First-principles data

crystal  system  functional  remark  ionization potential [eV]
NbReS₄  ultrathin sheet, biaxial strain ε∥ = +1.2%  HSE06@PBE  -  5.9
molybdenum diselenide  ultrathin sheet, biaxial strain ε∥ = -2%  LDA  -  5.5
Bi3SbS6  sheet  PBE  doubtful  6.2
molybdenum ditelluride  ultrathin sheet, biaxial strain ε∥ = +0.5%  HSE06  -  5.2